{"compound": "Ga4SnTeSe3", "space_group": "Pnma", "method": "perturbation theory for the dielectric response (r2SCAN)", "optical dielectric constant entering the Fröhlich polaron model": 8.81}
{"compound": "ZnB2Se4", "space_group": "I-4", "method": "perturbation theory for the dielectric response (r2SCAN)", "optical dielectric constant entering the Fröhlich polaron model": 7.22}
{"compound": "HgAl2Se4", "space_group": "Fd-3m", "method": "perturbation theory for the dielectric response (r2SCAN)", "optical dielectric constant entering the Fröhlich polaron model": 8.62}
{"compound": "PoBr2", "space_group": "P2_1/c", "method": "perturbation theory for the dielectric response (r2SCAN)", "optical dielectric constant entering the Fröhlich polaron model": 6.59}
{"compound": "Be3PoBr4", "space_group": "P1", "method": "perturbation theory for the dielectric response (r2SCAN)", "optical dielectric constant entering the Fröhlich polaron model": 4.11}
{"compound": "AlS", "space_group": "R3m", "method": "perturbation theory for the dielectric response (r2SCAN)", "optical dielectric constant entering the Fröhlich polaron model": 5.37}
{"compound": "Na2TlInBr4", "space_group": "Amm2", "method": "perturbation theory for the dielectric response (r2SCAN)", "optical dielectric constant entering the Fröhlich polaron model": 4.53}
{"compound": "KSrP", "space_group": "P-62m", "method": "perturbation theory for the dielectric response (r2SCAN)", "optical dielectric constant entering the Fröhlich polaron model": 5.94}
{"compound": "Mg2P2Se6", "space_group": "P-31m", "method": "perturbation theory for the dielectric response (r2SCAN)", "optical dielectric constant entering the Fröhlich polaron model": 5.95}
{"compound": "Zn2SiSe4", "space_group": "I-4", "method": "perturbation theory for the dielectric response (r2SCAN)", "optical dielectric constant entering the Fröhlich polaron model": 6.57}
{"compound": "Zn3SbBr3", "space_group": "R3m", "method": "perturbation theory for the dielectric response (r2SCAN)", "optical dielectric constant entering the Fröhlich polaron model": 5.69}
{"compound": "Be2AlTe2Cl3", "space_group": "C2", "method": "perturbation theory for the dielectric response (r2SCAN)", "optical dielectric constant entering the Fröhlich polaron model": 4.07}